At the DFT-r2SCAN level, the Ga–Ga complex (Ga_Si–Ga_Si) in silicon (charge 0) (remark: such values missed their lab check; one k-point can split like atoms by about 0.3 eV; the frozen core may make Si's shifts 10 to 20% too large) shows an initial-state EB(defective) − EB(pristine) for Si 2p, averaged over 6 atoms 3.0 Å from the defect center of -0.21 eV, an initial-state EB(defective) − EB(pristine) for Si 2p, averaged over 2 atoms 4.1 Å from the defect center of -0.07 eV, an initial-state EB(defective) − EB(pristine) for Si 2p, averaged over 4 atoms 4.8 Å from the defect center of 0.10 eV and an initial-state EB(defective) − EB(pristine) for Si 2p, averaged over 2 atoms 4.9 Å from the defect center of 0.05 eV.